Computed values

Within SevenNet-l3i5 (machine-learned potential), Nb3CrN3 (Immm) is found to have an enthalpy of formation of -0.7 eV per atom.
CdNiC2O6 (R-3) was studied in r2SCAN+rVV10 (remark: doubtful: it includes the strain energy of another functional's geometry), where its enthalpy of formation equals -1.5 eV per atom.
Within r²SCAN, BaSiS3 (C2/m) is found to have an enthalpy of formation of -1.6 eV per atom.
Experimentally, AsS (α, realgar, P21/c) has a formation enthalpy of -31.8 kJ/mol (298.15 K). Within r2SCAN+D3(BJ), AsS (F-43m) is found to have an enthalpy of formation of 0.6 eV per atom.